Calculated properties

Crystal, Symmetry, System, Functional, Remark, Result, lab value
SrCa2F6, No. 139, (001) plane strained biaxially by -2%, DFT (PBE), -, volume per atom 14 Å^3/atom, -
spinel cadmium indate, No. 227, -, DFT-LDA, -, lowest Γ-point phonon frequency excluding acoustic modes (imaginary reported as negative) 80.03 cm^-1, -
WMo3Te8, No. 187, -, r2SCAN meta-GGA, -, calculated minimum direct band gap 0.915 eV, -
Cu3Au-type MnNi3, -, -, optB88-vdW, -, calculated E_g 0.0 eV, "band gap = 0 eV (ordered fcc, metallic, no gap)"
sodium lanthanum titanate (NaLaTi2O6), No. 123, -, HSE06 hybrid DFT, -, calculated E_g 3.4 eV, -
Cd3ZnSe3Te, P3m1, -, PET-OMAD-S (machine-learned potential), -, formation enthalpy -0.5 eV atom⁻¹, -
HfRuN2, P-6m2, on the lattice of HfZrN2, MS2, doubtful, average electron speed at the Fermi level 2.427 10⁵ m/s, -
InAl2As2P, No. 156, -, HSE06+D3(BJ), -, calculated E_g 2.2 eV, -